Simulation summary

* VWRhPt in Pmmm, Cu substituting for Pt, 1 in 8: MACE-MPA-0 (machine-learned potential) substitution energy E_sub 1.5 eV
* Zn4Se3Te in Pmm2, orthorhombic, Br dopant on a Te site, site fraction 1/4: SevenNet-l3i5+D3(BJ) (machine-learned potential) substitution energy E_sub -0.5 eV
* Ta5NbN3 (tantalum niobium nitride) in R3, rhombohedral, Ti dopant on a Ta site (site 3 of 3), site fraction 1/20: PET-MAD-S 1.6 (machine-learned potential) substitution energy E_sub -1.0 eV
* Ba2CuO3 (barium copper oxide) in Immm, orthorhombic, Ce dopant on a Ba site, site fraction 1/10: PET-OMat-S (machine-learned potential) substitution energy E_sub -2.6 eV
* Pd2In3 in P-3m1, Ta substituting for Pd, 1 in 12: DFT-HSE06 (remark: doubtful: it includes the strain energy of another functional's geometry) substitution energy E_sub 3.3 eV
* WIrRh2 in Amm2, Mo substituting for W (site 2 of 2), 1 in 8: DFT-PBEsol substitution energy E_sub 0.1 eV
* SnGe2SiSe8 in P2, Sb substituting for Se (next to 1 Si and 1 Sn), 1 in 16: DFT-r2SCAN substitution energy E_sub 1.6 eV
* Zn3Se2Te in P3m1, trigonal, Br dopant on a Se site (site 1 of 2), site fraction 1/8: DFT (LDA) (remark: doubtful: it includes the strain energy of another functional's geometry) substitution energy E_sub 1.0 eV